Formula & Symmetry & System & Method & Result \\
\hline
MgBiSbF$_{12}$ & P1, triclinic & +1.5% biaxial strain parallel to (001) & PET-OMat-S+D3(BJ) (machine-learned potential) & lowest zone-center optical phonon frequency (negative if imaginary) 64.82 cm^-1 \\
In$_{4}$Al$_{2}$NP$_{5}$ & Pm, monoclinic & - & r²SCAN & lowest zone-center optical phonon frequency (negative if imaginary) 54.17 cm^-1 \\
magnesium tin phosphide MgSnP$_{2}$ & I$\bar{4}$2d, tetragonal & uniaxial [110] strain of +1.2% & GGA-PBEsol & lowest zone-center optical phonon frequency (negative if imaginary) 81.17 cm^-1 \\
cesium gallium hydride CsGaH$_{4}$ & F$\bar{4}$3m, cubic & - & GAM & lowest zone-center optical phonon frequency (negative if imaginary) -54.46 cm^-1; average high-frequency dielectric constant 2.504; long-wavelength refractive index n$_{∞}$ averaged over polarisation directions 1.582; Δn (n$_{e}$ − n$_{o}$) 0.000 \\
intermetallic Ta$_{4}$NiIr$_{7}$ & C2/m, monoclinic & +2% biaxial strain parallel to (001) & r²SCAN & lowest zone-center optical phonon frequency (negative if imaginary) 50.90 cm^-1 \\
ZrSn$_{2}$Se$_{4}$Te$_{2}$ & P3m1, trigonal & +0.75% biaxial strain parallel to (0001) & rVV10 & lowest zone-center optical phonon frequency (negative if imaginary) 15.30 cm^-1 \\
zinc hexafluorotitanate & Fm$\bar{3}$m, cubic & - & GGA-PBEsol & lowest zone-center optical phonon frequency (negative if imaginary) -30.43 cm^-1; average high-frequency dielectric constant 2.511; long-wavelength refractive index n$_{∞}$ averaged over polarisation directions 1.585; Δn (n$_{e}$ − n$_{o}$) 0.000 \\
CaSn2 & P-3m1 & +1.5% uniaxial strain along [11-20] & PET-OMat-S (machine-learned potential) & lowest zone-center optical phonon frequency (negative if imaginary) 118.8 cm^-1 \\
Hg2SiSeS3 & P1 & - & r²SCAN & lowest zone-center optical phonon frequency (negative if imaginary) 34.32 cm^-1 \\
Zr2Fe2Al & Immm & - & GGA-PBEsol & lowest zone-center optical phonon frequency (negative if imaginary) 138.0 cm^-1 \\
K$_{4}$H$_{2}$ClBr & P2/m, monoclinic & -3% biaxial strain parallel to (001) & PBEsol+D3 & lowest zone-center optical phonon frequency (negative if imaginary) 52.35 cm^-1 \\
Cl & Cmce & at 4 GPa & BLYP+D3 & lowest zone-center optical phonon frequency (negative if imaginary) 27.19 cm^-1 \\
wurtzite cadmium sulfide & P6$_{3}$mc, hexagonal & - & GGA-PBEsol & lowest zone-center optical phonon frequency (negative if imaginary) 41.83 cm^-1 \\
magnesium metagermanate ilmenite & - & uniaxial [0001] strain of -0.5% & r²SCAN & lowest zone-center optical phonon frequency (negative if imaginary) 214.7 cm^-1; mean κ$_{lat}$ (T = 300 K) 17.79 W m-1 K-1; in-plane (⊥ c) lattice thermal conductivity at room temperature 19.10 W m-1 K-1; c-axis phonon thermal conductivity κ$_{ph}$ at room temperature 15.16 W m-1 K-1; average lattice thermal conductivity of the isotopically pure crystal at room temperature 18.30 W m-1 K-1 \\
ordered In$_{0.5}$Al$_{0.5}$P$_{0.25}$Sb$_{0.75}$ & R3m, rhombohedral & - & r²SCAN & lowest zone-center optical phonon frequency (negative if imaginary) 30.36 cm^-1 \\
HgGa4As4S & R3m & - & GGA-PBEsol & lowest zone-center optical phonon frequency (negative if imaginary) 27.05 cm^-1; mean κ$_{lat}$ (T = 300 K) 5.909 W m-1 K-1; in-plane (⊥ c) lattice thermal conductivity at room temperature 7.859 W m-1 K-1; average lattice thermal conductivity of the isotopically pure crystal at room temperature 5.977 W m-1 K-1 \\